First-principles data

clean GaP(110), neutral N atom on P's site, 1.25 nm² cell / r2SCAN+rVV10 / mean N–host bond length with N in the top atomic layer 1.90 Å / avg. N-host bond length (N in atomic layer 2) 2.03 Å / ⟨d(N–host)⟩ for N in atomic layer 3 2.05 Å / average nitrogen–host bond distance in the fourth atomic layer 2.05 Å / mean distance from nitrogen in the sixth atomic layer to its bonded host neighbours 2.05 Å
amorphous In-Zn-O with In:Zn = 1:2, In atom (bonded to 6 O; 2.87 Å from the defect) at interstitial H (charge -1; as H on metal; nearest metals In at 1.8 Å, Zn at 1.9 Å, Zn at 2.1 Å, In at 2.9 Å and In at 2.9 Å) / r2SCAN (remark: such values missed their lab check, which had only other elements; a learned potential made the glass; usually not the lowest form at this charge; the sign means little, as η is near 1) / ¹¹⁵In quadrupolar coupling constant C_Q 101 MHz / EFG tensor asymmetry 0.91
wurtzite zinc oxide (No. 186), Mo dopant on a Zn site (Mo_{Zn}), net charge +3, electron spin 1/2, roughly Cs local symmetry / DD-PBE0 on HSE06 geometries / N↑ − N↓ summed over all Mo atoms 0.79 electrons / N↑ − N↓ summed over all O atoms 0.18 electrons / N↑ − N↓ summed over all Zn atoms 0.03 electrons
bare SnO2(110) in the rutile structure, ordered monolayer of the thiol C12H23F3S (R-SH → RS* + H*, R = 12,12,12-trifluorododecyl, H* on a surface anion) / rev-vdW-DF2 (remark: this kind of calculation missed its lab check; sensitive to the slab's thickness) / surface density that minimises the energy per adsorbed molecule (2.33, 3.11 and 4.66 compared) 2.33 molecules/nm²
silicon carbodiimide nitride (No. 41), interstitial P atom (P_{i}) / G0W0 from r2SCAN + r2SCAN relaxation energies (remark: a lower state may be missing; the carriers may be the host's own; a charge may not be stable; the host's gap may be too narrow; not converged with the cell's size; not checked against measurements) / double acceptor level (−1/−2) above E_v 5.52 eV
adsorbed AlI3 on RhAl(110) (mixed Al/Rh termination, PF3 precoverage 3.0 nm⁻²), slab area 1.01 × 10⁻¹⁴ cm² per cell / optB88-vdW//rev-vdW-DF2 (remark: the same calculation in rev-vdW-DF2 missed its lab check on clean surfaces; a bond is so stretched that an adsorbate may be little more than its pieces; an adsorbed state may be short-lived; it may split as it lands) / adsorption energy (negative values indicate binding) -2.58 eV / adsorption energy difference from the bare surface (positive if weaker) 0.40 eV
Al(CH3CH(CH2)CH3)F* on Al/Ru-terminated RuAl(110) / rev-vdW-DF2 / shortest Al-Ru distance (adsorbate Al, surface Ru) 2.45 Å / nearest-neighbour distance from adsorbate Al to surface Al 2.77 Å / shortest C-Ru distance (adsorbate C, surface Ru) 2.37 Å / Al-C bond length of the adsorbed species 2.19 Å / longest C–C bond in the adsorbed species 1.55 Å / Al-F bond length of the adsorbed species 1.68 Å
amorphous SiO2 (4.1 OH/nm²), etch step (*O)SiF3 + HF(g) + NH3(g) → *OH + NH3(g) + SiF4(g) (HF breaking the last Si-O back bond, with NH3 as the proton's relay; once the site has reacted with 1 HF), initial Si site coordination: 3 F at 1.56/1.57/1.57 Å + 1 O at 1.59 Å, A_cell = 1.45 nm² / r2SCAN+rVV10 (remark: not checked against measurements; one patch of a glass that a learned potential made; one site of one small amorphous model; the product is barely a minimum; the surface is metastable, as it has a lower form) / reaction energy from the separated reactants to the adsorbed products, before desorption -1.17 eV
Ta(NH2)I5(ads) → Ta(NH2)I4(ads) + I(ads) on ε-TaN(10-11) (N termination) / rev-vdW-DF2 (remark: this method missed its lab check; no saddle, as the path falls straight to the products) / forward barrier on the proposed reaction coordinate, measured from the adsorbed reactant 0.03 eV
AlAs:Be (F-43m, [Be] = 1.4×10²¹ cm⁻³, 6.25% of the Al sublattice), periodically repeated neutral dopants, lattice constants fixed at the undoped r2SCAN values / r2SCAN (remark: the same calculation in HSE06 missed its lab check) / spin-orbit correction to the optical mass of the rigid-band host at equal hole concentration 22 %
amorphous In-Ga-O with In:Ga = 1:1, O atom (bonded to 1 In and 2 Ga at 1.90 to 2.13 Å), quenched sample no. 5, free of defects / r2SCAN (remark: such values missed their lab check; a learned potential made the glass) / electric quadrupole coupling constant C_Q of the O-17 nucleus 3.89 MHz / EFG tensor asymmetry 0.35
bixbyite indium oxide (No. 206), Ir dopant on an In site (Ir_{In}), 6-fold O-coordinated In site, mean distance 2.18 Å, total magnetic moment 1 μB for q = +1 and 0 μB for q = 0 / HSE06 (remark: such energies were too low in their lab check) / vertical optical ionization energy, electron to the conduction band, initial charge state 0 1.17 eV
amorphous In-Ga-Zn oxide (In:Ga:Zn = 2:1:3), O atom (neighbours Ga at 1.86 Å (which has 4 O), Zn at 1.89 Å (4 O), In at 2.15 Å (6 O)), defect-free, quenched sample 6, 1 eV broadening, energy scale calibrated to ZnO's measured peak / r2SCAN with a full core hole (remark: not checked against measurements; a learned potential made the glass) / absorption cross-section at the only O K-edge peak 1.26 Mb
N vacancy with added H near the interface of Si3N4 on the polar faces of GaN, a-Si3N4/GaN(000-1) N-face, interface 2, 1.4 Å into the a-Si3N4 / HSE06 (remark: one site in one model; the passivant doesn't stay bonded at the defect; not checked against measurements) / binding energy E_b referenced to an isolated H atom, positive for a bound state, with the defect charge unchanged at +1 1.36 eV
amorphous In-Ga-Zn-O (In:Ga:Zn = 2:1:1), O atom (neighbours In at 2.08 Å (which has 6 O), In at 2.09 Å (6 O), In at 2.16 Å (6 O)), pristine, quenched model 8, 1 eV broadening, energies calibrated against the measured ZnO peak / LAK with a full core hole on r2SCAN geometries (remark: not checked against measurements; a learned potential made the glass) / O K-edge absorption intensity at the top of peak 1 of 2 (as a cross section) 1.01 Mb / O K-edge XAS intensity at the top of peak 2 of 2 (as a cross section) 0.76 Mb
Al(CH3CH(CH2)CH3)2Cp adsorbed on Al-terminated NiAl(100) / rev-vdW-DF2 (remark: a bond is so stretched that an adsorbate may be little more than its pieces; an adsorbate's ring lies on the surface, and has nearly left its metal) / change in zero-point energy upon adsorption -0.1 eV / ΔWF on adsorption, 1.49 nm² per adsorbate -0.14 eV / top harmonic vibrational frequency of the adsorbed species 3000 cm-1
amorphous In-Ga-O with In:Ga = 1:5, O atom (bonded to 1 In and 2 Ga at 1.84 to 2.12 Å), quenched sample no. 8, free of defects / r2SCAN (remark: such values missed their lab check; a learned potential made the glass) / electric quadrupole coupling constant C_Q of the O-17 nucleus 5.00 MHz / EFG tensor asymmetry 0.88
amorphous In-Zn-O with In:Zn = 5:1, In atom (bonded to 5 O; 3.76 Å from the defect) at an O vacancy (charge 0; the missing O was bonded to 4 In; nearest metals In at 1.9 Å, In at 2.3 Å, In at 2.5 Å, In at 2.7 Å and Zn at 3.1 Å) / LAK on r2SCAN geometries (remark: such values missed their lab check, which had only other elements; a learned potential made the glass; it may ionize in a larger cell) / ¹¹⁵In quadrupolar coupling constant C_Q -115 MHz
Rh(CH2CHCH2)(CO) on Si-terminated MnP-type RhSi(011) (cell axes b < a < c) pre-covered with 6.3 Cl/nm², slab area 1.58 × 10⁻¹⁴ cm² per cell / rev-vdW-DF2 (remark: this method missed its lab check on clean surfaces; it binds differently on the clean surface) / adsorption energy difference from the bare surface (positive if weaker) 0.41 eV
wurtzite AlN (P63mc), C on N's site next to Ti on Al's site, charge +1, spin 1/2, about C3v symmetry, nucleus: Al with 4 N at 1.89 to 1.90 Å, 2.97 Å from the atom with the most spin / DD-PBE0 on HSE06 geometries (remark: the isotropic part lacks core polarization) / ²⁷Al Fermi contact coupling A_iso 9.29 MHz / ²⁷Al anisotropic hyperfine constant b (A∥ = a + 2b) 0.40 MHz
amorphous Ga-Zn-O with Ga:Zn = 2:1, Ga atom (neighbours O at 1.88, 1.89 and 1.98 Å; H at 1.55 Å; nearest metal Ga at 3.02 Å; 1.55 Å from the defect) at interstitial H (charge -1; as H on metal; nearest metals Ga at 1.6 Å, Ga at 3.3 Å, Ga at 3.4 Å, Ga at 3.5 Å and Ga at 3.5 Å) / HSE06 on r2SCAN geometries (remark: such values missed their lab check; a learned potential made the glass; usually not the lowest form at this charge; the sign means little, as η is near 1) / C_Q(⁷¹Ga) 36.6 MHz / EFG tensor asymmetry 0.91
monoclinic gallium oxide, F dopant on an O site next to a Mg dopant on a Ga site (F_{O}–Mg_{Ga}), defect charge 0, 3-fold O site (O–Ga 1.84–1.94 Å) and 6-fold Ga site (Ga–O 1.94–2.07 Å) / r2SCAN (remark: such values missed their lab check, which had only other elements) / initial-state Ga 2p core-level binding energy shift relative to the pristine crystal for an atom 2.5 Å from the defect center 0.37 eV / initial-state Ga 2p core-level binding energy shift relative to the pristine crystal for an atom 2.6 Å from the defect center 0.62 eV / initial-state Ga 2p core-level binding energy shift relative to the pristine crystal for an atom 3.8 Å from the defect center -0.24 eV
amorphous In-Ga-O with In:Ga = 1:2, Ga atom (bonded to 4 O; 3.73 Å from the defect) at interstitial H (charge +1; as a hydroxyl; nearest metals Ga at 2.2 Å, Ga at 2.4 Å, Ga at 2.7 Å, Ga at 2.7 Å and Ga at 2.8 Å) / r2SCAN (remark: not checked against measurements; a learned potential made the glass; includes a lasting rearrangement of the glass; without the cell's charged background, about 0.2 eV higher per unit of positive charge; with the core hole its sign may differ) / Ga 1s binding energy shift without final-state effects, relative to the Ga average in the defect-free film -0.12 eV / ΔE_B(Ga 1s, initial state) with respect to the same site in the defect-free cell 0.04 eV
HfZrO4 (Pc), Si on Hf's site next to interstitial H, polar orthorhombic phase, Hf and Zr in alternate (001) planes, charge 0, spin 1/2, about C1 symmetry, nucleus: O with 1 Si at 1.64 Å, 1 Hf at 2.12 Å and 1 Zr at 2.26 Å, 1.64 Å from the atom with the most spin / HSE06 (remark: this charge is never the stable one) / PAW-sphere p spin population of the atom 0.024 electrons